## O8Sc2V3 (C2/m)
DFT (PBEsol) results
formation energy from the elements: -2.89 eV per atom

## Sn5CdSe6 (C2/m)
PET-MAD-S 1.6 (machine-learned potential) results
formation energy from the elements: -0.45 eV per atom

## TiPd2Zn3 (P4mm)
DFT-LDA results
remark: doubtful: it includes the strain energy of another functional's geometry
formation energy from the elements: -0.42 eV per atom

## Heusler Pd2ScSn (Fm-3m)
r2SCAN meta-GGA results
formation energy from the elements: -0.90 eV per atom

## In6BiSb2Se3 (C2/m)
DFT-LDA results
formation energy from the elements: -0.26 eV per atom

## Al3CuTi2 (P63/mmc)
DFT (PBEsol) results
formation energy from the elements: -0.39 eV per atom

## Ba2Pd2S3Se (Pm)
DFT (PBEsol) results
formation energy from the elements: -1.26 eV per atom

## MgNiSc2 (P4/mmm)
HSE06 hybrid DFT results
remark: doubtful: it includes the strain energy of another functional's geometry
formation energy from the elements: -0.29 eV per atom